near-interface As vacancy in Al₂O₃/In₀.₅Ga₀.₅As(110), In₀.₅Ga₀.₅As side of interface 1 (upper (110) face, against Al₂O₃), 7.1 Å deep, coordinated by 2 Ga + 2 In by TASK (remark: one site in one model; shallow levels aren't counted) → stable defect charge at EF − EV = 0, with EV that of In₀.₅Ga₀.₅As 1 e, stable defect charge state at EF = EC of In₀.₅Ga₀.₅As -1 e